Y2BiO2 [I4/mmm]
functional: DFT (PBE)
DOS within ~0.2 eV of EF: 0.125 states/eV per atom